DFT results

With r²SCAN ΔSCF on r²SCAN+rVV10 geometries, we obtain for an O atom (bonded to C, and to Ta of the surface) of intact adsorbed EtCOOH on structurally distorted (100)-oriented cubic TaN with a bare surface (0.65 nm⁻² coverage) (remark: not checked against measurements; the thin slab distorts; the surface is metastable, as it has a lower form; the slab is probably too thin, so it may be 0.4 eV off; at best metastable, as a reacted form is lower) a core-level O 1s binding-energy shift (relative to O bonded to C in gaseous EtCOOH, after adding the adsorbate-free surface's work function) of -2.95 eV, an initial-state part of the O 1s shift (relative to O bonded to C in gaseous EtCOOH, after adding the adsorbate-free surface's work function) of -0.02 eV and a final-state (screening) part of the O 1s shift (relative to O bonded to C in gaseous EtCOOH, after adding the adsorbate-free surface's work function) of -2.93 eV. With HSE06 + transition-state theory with a kT/h prefactor, we obtain for an ordinary near-interfacial Si–Si bond in a SiO2-on-Si0.5Ge0.5(001) stack (Si0.5Ge0.5 strained to a_∥ = a_Si) (1.6 Å into the Si0.5Ge0.5 from interface 1, total charge 0, reaction: Si-Si + NH3 → Si-NH2 + H-Si) (remark: one path at one site in one model; the bonds that change differ from those named; an end point may not be fully relaxed; not checked against measurements) a log10 of the ZPE-corrected reverse rate constant in s⁻¹ at 125 °C of -7.7 and a log10 of the ZPE-corrected reverse rate constant in s⁻¹ at 400 °C of 0.9. With transition-state theory with Eckart tunneling on ωB97M-V//ωB97X-D3(BJ), we obtain for the gas-phase abstraction Ir(acac)3 + OH → Ir(CH3C(O)CHC(CH2)O)(acac)2 + H2O (acac: acetylacetonate) (remark: not checked against measurements) a decadic logarithm of the reaction rate constant in cm³ per molecule per second at 100 °C in the high-pressure limit of -12.5, a decadic logarithm of the reaction rate constant in cm³ per molecule per second at 200 °C in the high-pressure limit of -12.6, a decadic logarithm of the reaction rate constant in cm³ per molecule per second at 300 °C in the high-pressure limit of -12.6 and a decadic logarithm of the reaction rate constant in cm³ per molecule per second at 400 °C in the high-pressure limit of -12.6. With r²SCAN, we obtain for V_Ga near the interface of SiO2 on the polar faces of Al0.25Ga0.75N (1.2 Å into Al0.25Ga0.75N from interface 2, N-polarity (000-1) face of Al0.25Ga0.75N touching SiO2, 4 bonds to N) (remark: one site in one model; the defect moves or rebonds away from this site; not converged with the cell's size; an unsure charge correction; the same calculation in HSE06 missed its lab check) a -2/-3 trap level above the Al0.25Ga0.75N valence band edge of 1.83 eV. With r²SCAN, we obtain for diffusion of the pair of substitutional Ti and a vacancy on Al sites along the Σ3 (112)[1-10] symmetric tilt grain boundary in CsCl-type IrAl (remark: not checked against measurements) a segregation energy relative to the same defect in bulk IrAl (negative = favourable) of 0.05 eV. With optB88-vdW//rev-vdW-DF2, we obtain for AlClI2* → AlClI* + I* on the Al-terminated NiAl(100) surface (remark: the same calculation in rev-vdW-DF2 missed its lab check; no saddle, as the path falls straight to the products) a ΔE_max of the proposed path vs. adsorbed reactant of 0.01 eV and a top of the proposed energy profile, with the gas-phase reactant as the zero of energy of -3.10 eV. With r²SCAN, we obtain for densified a-SiO2 with one extra Mo atom (charge state 0, averaged over cells) (remark: the glass is a bond-switching model) an atoms-in-molecules charge of Mo at the migration TS of 0.64 e, a total magnetization at the diffusion saddle point of 4 μB, a closest-atom distance from Mo in the transition-state configuration for migration of 2.11 Å and an elastic strain energy of the glass network at the migration transition state of 2.70 eV. Calculations on substitutional Ca on the Hf site adjacent to an O vacancy in monoclinic HfO2 (No. 14) (most stable configuration of each charge state) with r²SCAN (remark: the supercell may bias an open shell's anisotropy; not checked against measurements) yield a P_min (q = -1, E_F at VBM), lowest principal value of the elastic dipole tensor P_ij (P > 0 for expansion) of 4.3 eV, a middle eigenvalue of the elastic dipole tensor, charge state -1, E_F at the valence band maximum (positive for lattice expansion) of 5.9 eV and a largest eigenvalue of the defect force-dipole tensor at charge -1, with the Fermi level at the valence band edge (positive when the defect expands the lattice) of 11.3 eV. With RPBE//r²SCAN+rVV10, we obtain for the reaction AlMe3 → AlMe2* + Me* (dissociative adsorption) on clean Pt(111) (surface supercell of 1.07 nm²) (remark: r2SCAN+rVV10 missed its lab check on barriers; a higher saddle may lie on the way; its electronic state is in doubt; other bonds change too; the saddle covers only a later part of the step; the saddle covers only part of the step) a backward reaction barrier of 0.82 eV. With PBE0-D3(BJ) on r²SCAN+rVV10 geometries, we obtain for the reaction C=C + HCl → C(Cl)-CH of one molecule with one C=C bond in hydrogenated amorphous carbon (a-C:H) with 36% H (modelled as C96H54) (at one 1.32 Å bond picked as typical, with the attacked C bonded to 3 C, and the double bond's other C to 3 C at angles of 116° and 126° to the bond) (remark: the glass is a bond-switching model) a theoretical HOMO–LUMO gap at Γ of the initial molecule-free cell of 3.52 eV, a theoretical band gap E_g of the simulation cell (Γ point, pre-reactive complex) of 3.42 eV, a theoretical transition-state band gap at Γ of 2.73 eV and a theoretical supercell band gap at Γ in the product state of 3.40 eV. With LDA on r²SCAN+rVV10 geometries, we obtain for an isolated slab with 8 metal-atom layers built from bulk ferroelectric Pca21 Hf0.5Zr0.5O2 in the (001) orientation (polar axis: c, ordering: alternate Hf and Zr planes, adsorbates per 26 Å²: 1 OH⁻ on positive face, 1 H⁺ on negative face) (remark: not checked against measurements; rough, as the bare film leaves this phase) a formation energy per pair of surface charges from the clean film and H2O (negative when energetically favoured) of -1.386 eV. Calculations on AlH2Cl adsorbed on Al/Ru-terminated RuAl(110) with rev-vdW-DF2 yield an adsorption zero-point energy difference, adsorbed minus free state of 0.02 eV, a net charge of the adsorbed species by Bader analysis of 0.53 e, a work function change upon adsorption at one adsorbate per 1.01 nm² of 0.43 eV and an ω_max of the adsorbate (harmonic) of 1780 cm⁻¹. Calculations on a single In interstitial in amorphous SiOₓ, x = 1.75 (charge state +1, averaged over cells) with r²SCAN (remark: not checked against measurements; the glass is a bond-switching model) yield an overall barrier to travel 10 Å from the most stable position of 1.11 eV. With PBEsol on HSE06 geometries, we obtain for Fe on Hf's site in HfSiO4 (I41/amd) (charge 0, spin 3, about C1 symmetry, nucleus: Fe with 6 O at 1.99 to 2.14 Å, part of the defect and with the most spin) (remark: the ground state is unsure; not a gapped ground state in this method) a net spin within the atom's Voronoi cell of 4.119 electrons. Calculations on the 12 O atoms (those within 4 Å of the defect) at an O vacancy (charge 0; the missing O was bonded to 4 In; nearest metals In at 1.9 Å, In at 2.3 Å, In at 2.5 Å, In at 2.7 Å and Zn at 3.1 Å) in a-InZnO (In:Zn = 5:1) with r²SCAN (remark: not checked against measurements; a learned potential made the glass; it may ionize in a larger cell) yield an initial-state contribution to the mean oxygen 1s binding-energy shift from the same atoms in the absence of the defect of 0.08 eV. Calculations on interstitial Ta in monoclinic ZrO2 (P21/c) with r²SCAN yield a net atomic charge of Ta from Bader analysis, defect charge state -1 of 1.32 e. With HSE06 ΔSCF on r²SCAN geometries, we obtain for an O atom (neighbours In at 2.14 Å (which has 5 O), In at 2.21 Å (5 O), In at 2.27 Å (5 O), In at 2.31 Å (6 O)) in amorphous In-Ga oxide (In:Ga = 3:1) (defect-free, quenched sample 6) (remark: not checked against measurements; a learned potential made the glass) a XPS chemical shift ΔE_b of the O 1s level relative to its mean in the defect-free film of -0.12 eV. With rev-vdW-DF2, we obtain for CH3CNCH adsorbed on the Co/Si termination of CoSi2(110) (remark: this method missed its lab check) a formation energy referenced to gas-phase CH4, NH3 and H2 of 3.21 eV. Calculations on substitutional W on the Ga site in monoclinic Ga2O3 (on the octahedral Ga site, q = +2, 1 unpaired e⁻, free-carrier scattering neglected, N_d = 1×10²⁰ cm⁻³, averaged over directions) with r²SCAN + T-matrix and Boltzmann transport (remark: this method missed its lab check on dopants that give free carriers; the defect's scattering is probably a little low; leaves out scattering by the defect's spin or reorientation) yield a lattice thermal conductivity κ_L at room temperature for a boundary mean free path of 20 nm of 5.19 W/mK, a lattice thermal conductivity κ_L at room temperature for a boundary mean free path of 100 nm of 7.87 W/mK and a lattice thermal conductivity κ_L at room temperature for a boundary mean free path of 1000 nm of 11.6 W/mK. With r²SCAN, we obtain for substitutional Zn on the Al site in Ru2Al3 (No. 139) (most stable of the symmetry-inequivalent sites) (remark: not checked against measurements) a defect formation energy of dissolved Zn, chemical potentials fixed by bulk Zn and bulk Al of 1.28 eV. With GGA-PBEsol, we obtain for rock salt AlN with Li on 8.33% of the cation sites and Si on 16.7% of the cation sites (stress-free, one quasi-random Al36Si8Li4N48 cell) (remark: not checked against measurements) a cell parameter a of 4.025 Å. With r²SCAN molecular dynamics, we obtain for the recoil ejection of F from the surface of F/Mo(110) at a coverage of 10.7 atoms/nm² (outermost surface F, 2-fold coordinated to Mo, kicked straight out along the normal, lateral cell area 0.84 nm², 0 K) (remark: not checked against measurements) an outward kinetic energy of the emitted fluorine atom far from the surface, estimated for a recoil of 5.576 eV of 0.23 eV and an outward kinetic energy of the emitted fluorine atom far from the surface, estimated for a recoil of 7.602 eV of 2.26 eV. Calculations on F_O in amorphous In-Ga-Zn-O (In:Ga:Zn = 1:2:1) (at the oxygen site whose three bonds to gallium measured 1.82, 1.85 and 2.09 Å before defect formation) with HSE06 (relaxed in HSE06) (remark: a learned potential made the glass; not checked against measurements; one site in one model) yield a Fermi level, counted upwards from the conduction band minimum, at which the ion takes two electrons and parts into a neutral O vacancy and a distant ion (charge +1) of 0.25 eV. With ωB97M-V//ωB97X-D3(BJ), we obtain for the gas-phase ligand exchange PtH(MeCp)(CH3)2 + AlH3 → PtH2(MeCp)(CH3) + AlH2(CH3) (remark: not checked against measurements) a singlet TS enthalpy at 298 K with respect to the isolated reactants (step 1 of 2) of 28.0 kJ mol⁻¹. With HSE06 on r²SCAN geometries, we obtain for O interstitial at the Si core of the vacancy-type Frank partial in SiC (No. 186) (polytype 4H, Burgers vector b = 1/4[0001], line sense ⟨11-20⟩, fault lying in (0001), best core structure located, defects 12.3 Å apart along the core) (remark: the same calculation in r2SCAN missed its lab check in Si; the clean core has a lower form, which was corrected for) a defect–dislocation binding energy at E_F = E_V + 0.59 eV, positive for attraction of 6.67 eV and a defect–dislocation binding energy at E_F = E_V + 2.27 eV, positive for attraction of 5.58 eV. Calculations on substitutional Ca on the Y site adjacent to substitutional N on the O site in C-type Y2O3 (charge +1, spin 1/2, on the Y site with 6 O at a mean 2.28 Å, about C1 symmetry, nucleus: Y with 6 O at 2.18 to 2.52 Å, 3.36 Å from the atom with the most spin) with HSE (remark: the isotropic part lacks core polarization) yield an isotropic part of the ⁸⁹Y hyperfine tensor of -5.49 MHz and a ⁸⁹Y dipolar hyperfine coupling constant T (A∥ = A_iso + 2T) of -0.88 MHz. Calculations on a C atom (bonded to 3 H and Al; C-Al 1.98 Å; one of 2 alike) of intact adsorbed Al2Me6 on hydroxylated (0001) surface of α-Al2O3 with a bridging OH density of 15.3 nm⁻² (0.73 nm⁻² coverage) with PBEsol ΔSCF on r²SCAN+rVV10 geometries (remark: not checked against measurements; partly dissociated, with a bond stretched by over 18%) yield a core-level C 1s binding-energy shift (relative to C bonded to 3 H and Al in gaseous Al2Me6) of -1.55 eV. Calculations on the band of the O-H stretch of weakly hydrogen-bonded OH bonded to Si (one mode per cell) at the reacting site before the step Zn-O-H* + Hf(NMe2)4 → Zn-O-Hf(NMe2)3* + HNMe2 (earlier: ZnMe2 binds at O-H and loses Me as CH4, then H2O replaces the grafted group's Me with OH, releasing CH4) on (101)-oriented alpha-cristobalite SiO2 with 4.9 Q3 Si-OH surface sites per nm² (simulation cell of 1.6 nm²) with r²SCAN+rVV10 (remark: such values missed their lab check in r2SCAN+rVV10; rough for a hydrogen-bonded group) yield an anharmonicity-corrected wavenumber (Morse model) of 3507 cm⁻¹. With rev-vdW-DF2, we obtain for a 6-atom Bi cluster on bare β-Si3N4(0001) (unreacted with the surface) (remark: the same calculation in r2SCAN+rVV10 missed its lab check; a larger cell may hold a lower, longer shape; the surface is metastable, as it has a lower form) a flat-lying to heaped or upright conversion energy of 1.54 eV. Calculations on an ordered monolayer of the carboxylic acid C13H23F3O2 (R-COOH → RCOO* + ½ H2, R = 12,12,12-trifluorododecyl) on clean Al(111) (areal density 3.63 nm⁻², 1-molecule supercell) with rev-vdW-DF2 (remark: this kind of calculation missed its lab check) yield a SAM thickness (uncoated surface's top atom to molecules' top atom, H atoms excluded) of 14.3 Å. With r²SCAN ΔSCF on r²SCAN+rVV10 geometries, we obtain for a Cl atom (bonded to Si of the surface) of reacted ZrCl4 (split into Cl3Zr (on Si) and Cl (on Si)) on (2×2) adatom and rest-atom reconstruction of bare Si(111) (0.65 nm⁻² coverage) (remark: not checked against measurements; the real surface's full reconstruction is left out; other products may be lower) a Cl 2p3/2 core-level shift (CLS) from the line of Cl bound to Zr in gas-phase ZrCl4 of -2.07 eV, a Cl 2p3/2 CLS in the initial-state approximation, relative to Cl bonded to Zr in isolated ZrCl4 molecules of -0.27 eV and a final-state relaxation contribution to the Cl 2p3/2 chemical shift from chlorine bonded to zirconium in the free ZrCl4 molecule of -1.80 eV. Calculations on the reaction HCOOH* → HCO* + OH* on Ir(211) precovered with 1.6 (Cp) per nm² (1.82 nm² cell) with rev-vdW-DF2 yield a length of the breaking C-O bond in the transition state of 1.83 Å, an absolute value of the transition-state imaginary frequency, frozen slab of 275 cm⁻¹, a net Bader charge on the adsorbate in the activated complex of -0.64 e and a ZPE correction to the forward barrier of -0.04 eV.